DFT results

vacuum-separated Hf0.5Zr0.5O2 (100) slab containing 6 cation planes and constructed from the non-centrosymmetric orthorhombic structure (space group Pca2_1), polar axis c, Hf and Zr in alternate planes, 1×2 cell, bare, doped with 1 Ba for Hf and 1 O vacancy per 51 Å² cell, dopants in the middle layers by r²SCAN+rVV10 (remark: not checked against measurements) -> solution energy (taking up rock-salt BaO and giving off monoclinic HfO2) 1.549 eV per Ba
free-standing (001) slab of monoclinic (P21/c) HfO2 with 6 cation layers, 2×1 cell, bare, doped with 1 Ba for Hf and 1 O vacancy per 53 Å² cell, dopants in the outermost cation layer by one-shot HSE06 on r²SCAN+rVV10 orbitals and geometries (remark: not checked against measurements; includes a lasting rearrangement of the host) -> solution energy (taking up rock-salt BaO and giving off monoclinic HfO2) -1.686 eV per Ba
free-standing TiO2 in the rutile structure (P42/mnm, (110) slab, thickness = 6 cation layers), 2×1 cell, bare, doped with 1 Ba for Ti and 1 O vacancy per 38 Å² cell, dopants in the second cation layer by r²SCAN+rVV10 (remark: not checked against measurements) -> solution energy (taking up rock-salt BaO and giving off rutile TiO2) 0.296 eV per Ba, change on doping in the vacuum-level step (face near the dopants minus far face) 0.31 eV
a free-standing (001) film of 6 cation layers cut from monoclinic (P21/c) ZrO2, 2×1 cell, bare, doped with 1 Ba for Zr and 1 O vacancy per 54 Å² cell, dopants in the second cation layer by r²SCAN on r²SCAN+rVV10 geometries (remark: not checked against measurements; includes a lasting rearrangement of the host) -> solution energy (taking up rock-salt BaO and giving off monoclinic ZrO2) 0.610 eV per Ba, change on doping in the vacuum-level step (face near the dopants minus far face) -0.51 eV